First-principles data

| compound | symmetry | system | method | result |
|---|---|---|---|---|
| RuIr5 | Cmmm | +3% biaxial strain in the (001) plane, other dimensions held | r2SCAN+SOC | average DOS within approximately ±0.2 eV of the Fermi level 0.942 states/eV per atom |
| Al3InN2As2 | P3m1 | - | r²SCAN | average DOS within approximately ±0.2 eV of the Fermi level 0.054 states/eV per atom |
| VIr7 | Fm-3m | - | GGA-PBEsol | average DOS within approximately ±0.2 eV of the Fermi level 0.757 states/eV per atom; isotropic shear modulus μ (Hill approximation) 238.9 GPa; VRH Young's modulus 590.1 GPa; single-crystal elastic constant C11 622.8 GPa; single-crystal elastic constant C12 245.3 GPa; single-crystal elastic constant C44 279.7 GPa |
| Ti3Zr3SiAs2 | P-62m | - | PBEsol+SOC | average DOS within approximately ±0.2 eV of the Fermi level 0.430 states/eV per atom |
| tripotassium phosphide | P6/mmm | - | GGA-PBEsol | average DOS within approximately ±0.2 eV of the Fermi level 0.588 states/eV per atom; mean carrier speed at the Fermi energy 1.331 10⁵ m/s |
| ZnTi4C2Sb | P-6m2 | in the unit cell of Ti4AuC2Sb | r²SCAN | average DOS within approximately ±0.2 eV of the Fermi level 0.486 states/eV per atom |
| Mg2PtAg | Fm-3m | - | vdW-DF3-opt1 | average DOS within approximately ±0.2 eV of the Fermi level 0.315 states/eV per atom; mean carrier speed at the Fermi energy 10.49 10⁵ m/s |
| Pt2Ge | I4/mmm | - | BEEF-vdW | average DOS within approximately ±0.2 eV of the Fermi level 0.276 states/eV per atom; mean carrier speed at the Fermi energy 10.03 10⁵ m/s |
| Zr5Co | P4/mmm | - | DFT-LDA | average DOS within approximately ±0.2 eV of the Fermi level 1.142 states/eV per atom |
| Zn2AuBa | R-3m | - | GGA-PBEsol | average DOS within approximately ±0.2 eV of the Fermi level 0.685 states/eV per atom; mean carrier speed at the Fermi energy 5.165 10⁵ m/s; isotropic shear modulus μ (Hill approximation) 16.22 GPa; VRH Young's modulus 44.06 GPa; single-crystal elastic constant C11 110.2 GPa; single-crystal elastic constant C12 55.43 GPa |
| Al5Rh4Ta | P4/mmm | - | HISS+SOC | average DOS within approximately ±0.2 eV of the Fermi level 0.211 states/eV per atom |
| Ga4N3As | P3m1 | under uniaxial strain of +3% in the [1-100] direction | HSE | average DOS within approximately ±0.2 eV of the Fermi level 0.049 states/eV per atom; E_strained − E_unstrained 7.788 meV atom⁻¹; longitudinal stress in uniaxial tension (+) or compression (−) 5.952 GPa |